According to SevenNet-l3i5 (machine-learned potential), the (100) surface of KLaHf2O6 (I-42m) (8.5 Å film) has a γ_surf of 1.02 J/m².